Calculated properties

Within DFT (r2SCAN), CaLa2Se4 [I-42d] (remark: doubtful) is found to have a directionally averaged hole effective mass (harmonic mean) of 0.747 m0.
Within DFT-PBE, a freestanding sheet of YSnSbTe4 (in the SnBiSbTe4 lattice) is found to have a directionally averaged hole effective mass (harmonic mean) of 0.220 m0.
Sn3GeSi2N8 [Pm, No. 6] (+2% biaxial strain parallel to (100), zero out-of-plane strain) was studied in DFT (LDA) (remark: doubtful), where its directionally averaged hole effective mass (harmonic mean) equals 1.703 m0.
Within DFT-PBEsol, InGa2As3 [Imm2] (at 2 GPa) (remark: doubtful: the gap is so narrow that the bands may be inverted) is found to have a directionally averaged hole effective mass (harmonic mean) of 0.043 m0.